The band of the rock of SiH2 bonded to C and Ge (mixed with the rock of CH3 bonded to Si; one mode per cell) at the reacting site after the step SiH3CH3(g) → SiH2CH3* + H* (at two bonded surface atoms (bare Ge and bare Ge)) on Si(110) surface with all other sites capped by H (1.3 nm² cell) was studied in GGA-PBEsol (remark: not checked against measurements; the product may have lower forms), where its infrared intensity (per cell, field normal to the surface) equals 0.1 km/mol.
Within r²SCAN+rVV10, the band of the bend of NH bonded to two Si (2 modes per cell) at the reacting site before the step N-H* + SiHCl3 → N-SiHCl2* + HCl on β-Si3N4(0001) surface terminated with 6.0 NH2 and 6.0 NH per nm² (1.5 nm² cell) (remark: not checked against measurements) is found to have an infrared intensity (per cell, field normal to the surface) of 20 km/mol.
The band of the bend of OH bonded to two Hf (the lower in wavenumber of 2 such; one mode per cell) at the reacting site after the step Hf-O-H* + Hf(NMe2)4 → Hf-O-Hf(NMe2)3* + HNMe2 (earlier: HfCl4 binds at O-H and loses Cl as HCl, then H2O replaces the grafted group's Cl with OH, releasing HCl (three times)) on α-cristobalite SiO2(101) with 4.9 single silanols per nm² (1.6 nm² cell) was studied in r²SCAN+rVV10 (remark: not checked against measurements; the product may have lower forms), where its infrared intensity (per cell, field normal to the surface) equals 43 km/mol.
The band of the O-H stretch of hydrogen-bonded OH bonded to In and Zr (one mode per cell) at the reacting site after the step O-ZrCl3* + H2O → O-ZrCl2(OH)* + HCl (earlier: ZrCl4 binds at O-H and loses Cl as HCl) on amorphous InGaZnO4 with 6.9 OH per nm² (1.2 nm² cell) was studied in r²SCAN+rVV10 (remark: not checked against measurements; one small patch, and a learned potential made the glass; other bonds also changed, which the equation doesn't show; the product may have lower forms), where its infrared intensity (per cell, field normal to the surface) equals 290 km/mol.
Within r²SCAN+rVV10, the band of the up-and-down vibration of H bonded to three Ir (one mode per cell) at the reacting site before the step OMe* + H* → MeOH (earlier: MeOH dissociates at a bond to H) on pristine Ir(111) slab (1.0 nm² cell) (remark: not checked against measurements) is found to have an infrared intensity (per cell, field normal to the surface) of 0.1 km/mol.